* OH on the bare tantalum (110) surface, molecularly adsorbed at 0.81 per nm²: rev-vdW-DF2 (remark: at best metastable, as a reacted form is lower in r2SCAN+rVV10) min. d(O–Ta), adsorbate O to surface Ta 2.21 Å
* MeOH adsorbed on bare cubic TaN(100), distorted, molecularly adsorbed at 0.65 per nm²: vdW-DF2 (remark: the thin slab distorts; the surface is metastable, as it has a lower form) min. d(O–Ta), adsorbate O to surface Ta 2.30 Å